When monoclinic Cu3Ag7 [C2/m, monoclinic] (at 12 GPa) is calculated with MACE-MPA-0 (machine-learned potential), the mean atomic volume is 14.8 Å³ per atom. We ran PBEsol on tetragonal ordered Ba0.5Sr0.5CoO3 [P4/mmm, tetragonal] (started as P4/m) and found that its mean atomic volume is 11.3 Å³ per atom. We ran HSE06 on triclinic ordered LaAl0.25Ga0.75O3 [P-1, triclinic] and found that its mean atomic volume is 11.5 Å³ per atom. We ran vdW-DF-C09 on orthorhombic CrFCl2 [Immm, orthorhombic] (+1% biaxial strain in the (001) plane) and found that its mean atomic volume is 17.7 Å³ per atom.